First-principles data

* tetragonal BaTiO3, interstitial magnesium (Mg_i): HSE06 hybrid DFT (remark: the perfect host is probably unstable at 0 K) dNN(Mg–O) at q = +2 1.92 Å
* tetragonal GeO2, substitutional magnesium on the germanium site (MgGe): HSE06 hybrid DFT dNN(Mg–O) at q = 0 1.97 Å, magnesium displacement from the lattice site in the 0 charge state 0.00 Å, dNN(Mg–O) at q = -1 1.94 Å, magnesium displacement from the lattice site in the -1 charge state 0.07 Å, dNN(Mg–O) at q = -2 1.99 Å, magnesium displacement from the lattice site in the -2 charge state 0.00 Å
* t-HfO2, interstitial magnesium (Mg_i): HSE06 hybrid DFT (remark: this charge state isn't settled) dNN(Mg–O) at q = +2 1.99 Å, dNN(Mg–O) at q = 0 1.96 Å
* YAG (Y3Al5O12) [Ia-3d, #230], substitutional magnesium on the yttrium site (MgY): HSE06 hybrid DFT dNN(Mg–O) at q = +3 1.98 Å, magnesium displacement from the lattice site in the +3 charge state 0.64 Å, dNN(Mg–O) at q = +1 2.16 Å, magnesium displacement from the lattice site in the +1 charge state 0.40 Å, dNN(Mg–O) at q = 0 2.12 Å, magnesium displacement from the lattice site in the 0 charge state 0.45 Å
* α-TeO2 [P41212], interstitial Mg: r2SCAN meta-GGA (remark: this charge state isn't settled) dNN(Mg–O) at q = +2 1.93 Å, dNN(Mg–O) at q = -2 1.92 Å
* B-Ta2O5, substitutional magnesium on the tantalum site (MgTa): DD-RSH-CAM (remark: this charge state isn't settled) dNN(Mg–O) at q = -3 1.96 Å, magnesium displacement from the lattice site in the -3 charge state 0.07 Å
* HfZrO4 [P-1, #2], interstitial magnesium (Mg_i), an ordered alloy: HSE06 hybrid DFT dNN(Mg–O) at q = +2 1.89 Å, dNN(Mg–O) at q = +1 1.92 Å, dNN(Mg–O) at q = 0 1.93 Å